WTaS$_{4}$, neutral point defect W$_{Ta}$ in a sheet, 36-atom supercell, referenced to the pure elements
functional: PET-OMat-S (machine-learned potential)
defect formation enthalpy ΔH$_{f}$: 0.56 eV